Ca$_2$BiSbO$_6$ (No. 148) by DD-RSH-CAM → calculated smallest direct gap 5.279 eV
RbAu$_3$S$_2$ (No. 164) by r2SCAN+D3(BJ) → calculated smallest direct gap 2.671 eV
BaSrCa2Ge2 (Pmn21), on the lattice of BaSrCa2Sn2 by hybrid DFT (HSE06) → calculated smallest direct gap 0.789 eV
Ca4TeSeF4 (Cmmm), +2% biaxial strain in the (001) plane by hybrid DFT (HSE06) → calculated smallest direct gap 3.113 eV, energy relative to the unstrained cell 4.646 meV/atom, mean in-plane stress, positive in tension 1.936 GPa